Simulation summary

With HSE06, we obtain for a (100)-oriented monoclinic gallium diiodide surface (C2, No. 5) (thickness t = 16.5 Å) a γ_surf of 0.0 J/m2.
With WC, we obtain for a (100)-oriented monoclinic In5Cl3I2 surface (C2/m, No. 12) (thickness t = 6.3 Å) (remark: doubtful: it includes the strain energy of another functional's geometry) a γ_surf of 0.1 J/m2.
Calculations on the (11-20) surface of Ti2RhN (R-3m) (7.3 Å film) with HISS (remark: doubtful: it includes the strain energy of another functional's geometry) yield a γ_surf of 2.4 J/m2.
With MACE-MPA-0 (machine-learned potential), we obtain for a (101)-oriented tetragonal Cu4Ni2Ca surface (I4/mmm, No. 139) (thickness t = 3.8 Å) a γ_surf of 1.4 J/m2.
With r²SCAN, we obtain for a (100)-oriented tetragonal PdCaBN surface (P4/nmm, No. 129) (thickness t = 13.1 Å) a γ_surf of 1.3 J/m2.
With GGA-PBEsol, we obtain for a (001)-oriented orthorhombic Nb2TiGe6 surface (C222, No. 21) (thickness t = 20.3 Å) a γ_surf of 2.1 J/m2.
Calculations on the (110) surface of RhZnSn (F-43m) (10.7 Å film) with r²SCAN yield a γ_surf of 1.1 J/m2.
With optB88-vdW, we obtain for the (0001) surface of Mg4Zn3 (P63/m) (11.5 Å film) (remark: doubtful: it includes the strain energy of another functional's geometry) a γ_surf of 0.8 J/m2.
With r2SCAN+SOC, we obtain for the (010) surface of Y6Rh5Cu (Cmmm) (14.3 Å film) (remark: doubtful: it includes the strain energy of another functional's geometry) a γ_surf of 1.3 J/m2.
With HSE06, we obtain for a (100)-oriented tetragonal ScSrSb surface (P4/nmm, No. 129) (thickness t = 6.8 Å) (remark: doubtful: it includes the strain energy of another functional's geometry) a γ_surf of 0.8 J/m2.
With PBEsol+SOC, we obtain for a (10-10)-oriented hexagonal SnCo3Nb2 surface (P6_3/mmc, No. 194) (thickness t = 4.3 Å) (remark: doubtful: it includes the strain energy of another functional's geometry) a γ_surf of 2.9 J/m2.
Calculations on a (110)-oriented cubic RuSr2H6 surface (Fm-3m, No. 225) (thickness t = 10.6 Å) with LDA yield a γ_surf of 0.9 J/m2.